DFT results

bismuth dioxide (BiO2) (P-1), iridium dopant on a bismuth site (6-fold site), substituted fraction x = 1/12 by mBEEF → total magnetic moment per cell 2.003 μ_B, largest local magnetic moment (spin contribution) 1.046 μ_B
Ni7In3 (100) (C2/m, no. 12), 19.5 Å thick layer by r2SCAN meta-GGA → average distance from each atom to its closest neighbor 2.547 angstrom, distance between the top and bottom atomic planes of the slab 18.35 angstrom, shortest interatomic contact 2.467 angstrom
KTlCl2 (Fm-3m) by DFT (PBEsol) → elastic modulus C44 9.12 GPa, Hill-averaged Poisson ratio 0.298, polycrystalline longitudinal sound velocity 2.947 km s⁻¹, S-wave velocity of the polycrystalline material 1.580 km s⁻¹, elastic-constant Debye temperature T_D 176.4 K
Zr6Si2O15F (P1), close pair by HSE06 hybrid DFT (remark: doubtful: a hybrid seldom loses a moment, so this one has probably kept a false state from its start) → computed widest gap in the density of states around E_F 4.167 eV, computed gap between the highest occupied and lowest unoccupied levels 1.012 eV, total magnetic moment per cell 0.000 μ_B, largest local magnetic moment (spin contribution) 0.483 μ_B
Fe5Pt2Pd2Ni (P4mm), (110) surface, 3.7 Å film by HSE06 hybrid DFT → computed bandgap 0.00 eV
Ti2V2CN3 (R-3m, no. 166) by HSE06 hybrid DFT → DOS near E_F (about ±0.4 eV) 0.394 states/eV per atom
CaZnSbH (R-3m, no. 166) by r2SCAN meta-GGA → computed bandgap 0.81 eV
TlIn4I5 (Immm, no. 71) by HSE06 hybrid DFT → formation energy per atom -0.62 eV atom⁻¹
Rb2ReBr6 (Fm-3m) by PET-OMat-S (machine-learned potential) (remark: not the ground state) → polycrystalline longitudinal sound velocity 1.896 km s⁻¹, S-wave velocity of the polycrystalline material 1.017 km s⁻¹, elastic-constant Debye temperature T_D 103.0 K
antiperovskite Sr3SnO (Pm-3m) by r2SCAN meta-GGA → mean atomic volume 27.4 Å³/atom
Sc2NbVO8 (Amm2, no. 38) by WC (remark: doubtful: it includes the strain energy of another functional's geometry) → formation energy per atom -2.97 eV atom⁻¹
ScZr5N6 (C2/m), Sn substituting for Zr (site 3 of 3), 1 in 15 by r2SCAN+D3(BJ) → substitution energy E_sub 6.27 eV